Simulation summary

DFT (PBEsol) run on CoPtPdNi [P4mm], (1 1 0) face, film 5.6 angstroms in thickness finished: near-Fermi-level density of states (DOS, window half-width ≈ 0.2 eV) = 1.488 states/eV per atom, spin polarisation in the vicinity of the Fermi level = -62.34 %, largest atomic spin magnetic moment = 2.063 μ_B
DFT (r2SCAN) run on LuGa3 [Pm-3m], (1 1 1) face, film 4.8 angstroms in thickness (remark: doubtful) finished: near-Fermi-level density of states (DOS, window half-width ≈ 0.2 eV) = 0.543 states/eV per atom
DFT (PBE) run on face-centered cubic Ir finished: near-Fermi-level density of states (DOS, window half-width ≈ 0.2 eV) = 0.938 states/eV per atom, average Fermi velocity = 7.754 10⁵ m/s
AM05 run on Fe5Ni [Cmmm], (0 1 0) face, film 7.8 angstroms in thickness finished: near-Fermi-level density of states (DOS, window half-width ≈ 0.2 eV) = 1.073 states/eV per atom, spin polarisation in the vicinity of the Fermi level = -11.94 %, largest atomic spin magnetic moment = 2.756 μ_B
PBE+D3 run on Ga2InAsSb2 [I-4m2], (1 0 0) face, film 11.0 angstroms in thickness finished: near-Fermi-level density of states (DOS, window half-width ≈ 0.2 eV) = 0.383 states/eV per atom
DFT (PBE) run on Pt3NiAl6 [P3m1], (11-20) face, film 4.2 angstroms in thickness finished: near-Fermi-level density of states (DOS, window half-width ≈ 0.2 eV) = 0.580 states/eV per atom
DFT (PBEsol) run on L10 TiGa [P4/mmm], (1 1 0) face, film 21.6 angstroms in thickness finished: near-Fermi-level density of states (DOS, window half-width ≈ 0.2 eV) = 0.815 states/eV per atom
DFT (PBEsol) run on CoNi2Al3 [P-3m1] finished: near-Fermi-level density of states (DOS, window half-width ≈ 0.2 eV) = 0.643 states/eV per atom
r2SCAN+rVV10 run on Co3Si [P63/mmc] finished: near-Fermi-level density of states (DOS, window half-width ≈ 0.2 eV) = 0.891 states/eV per atom
DFT (PBE) run on PdNi [R-3m] finished: near-Fermi-level density of states (DOS, window half-width ≈ 0.2 eV) = 1.548 states/eV per atom, average Fermi velocity = 2.931 10⁵ m/s, spin polarisation in the vicinity of the Fermi level = -76.29 %, largest atomic spin magnetic moment = 0.783 μ_B
DFT (LDA) run on AlSb [R-3m] finished: near-Fermi-level density of states (DOS, window half-width ≈ 0.2 eV) = 0.455 states/eV per atom, average Fermi velocity = 10.46 10⁵ m/s
DFT (LDA) run on ZrSeTe [P3m1], atomically thin sheet, 3L finished: near-Fermi-level density of states (DOS, window half-width ≈ 0.2 eV) = 0.270 states/eV per atom
optB88-vdW run on Pt2STe [R3m], sheet, 1 layer finished: near-Fermi-level density of states (DOS, window half-width ≈ 0.2 eV) = 0.578 states/eV per atom
DFT (PBE) run on Ir2B3 [C2/m], (1 0 0) face, film 5.2 angstroms in thickness finished: near-Fermi-level density of states (DOS, window half-width ≈ 0.2 eV) = 0.302 states/eV per atom
PBE+D3(BJ) run on TaSeS [R3m] finished: near-Fermi-level density of states (DOS, window half-width ≈ 0.2 eV) = 0.596 states/eV per atom
DFT (LDA) run on PdHg, (110)-oriented slab, ~11 Å thick finished: near-Fermi-level density of states (DOS, window half-width ≈ 0.2 eV) = 0.352 states/eV per atom
vdW-DF-C09 run on AgAl3 [R-3m], (010) surface, 4.3 Å film finished: near-Fermi-level density of states (DOS, window half-width ≈ 0.2 eV) = 0.425 states/eV per atom
DFT (PBE) run on Na3As-type Rb3As, (0001) face, film 16.3 angstroms in thickness (remark: doubtful) finished: near-Fermi-level density of states (DOS, window half-width ≈ 0.2 eV) = 0.148 states/eV per atom
DFT (PBE) run on TiPtSi2, (010) film, about 13 Å thick (on the ordered crystal's own axes) finished: near-Fermi-level density of states (DOS, window half-width ≈ 0.2 eV) = 0.515 states/eV per atom
DFT (PBEsol) run on ZrTa2Ga9 [C2/m], (100) surface, 20.7 Å film finished: near-Fermi-level density of states (DOS, window half-width ≈ 0.2 eV) = 0.344 states/eV per atom
PBE+D3(BJ) run on epsilon-Au3In, (1 0 0) face, film 9.4 angstroms in thickness finished: near-Fermi-level density of states (DOS, window half-width ≈ 0.2 eV) = 0.411 states/eV per atom
DFT (PBEsol) run on GeNiSi [F-43m] finished: near-Fermi-level density of states (DOS, window half-width ≈ 0.2 eV) = 0.327 states/eV per atom, average Fermi velocity = 7.633 10⁵ m/s
vdW-DF run on AgCuAl2 [R3m], (11-20) face, film 5.8 angstroms in thickness finished: near-Fermi-level density of states (DOS, window half-width ≈ 0.2 eV) = 0.366 states/eV per atom
DFT (LDA) run on Zr3CN2 [Immm] finished: near-Fermi-level density of states (DOS, window half-width ≈ 0.2 eV) = 0.283 states/eV per atom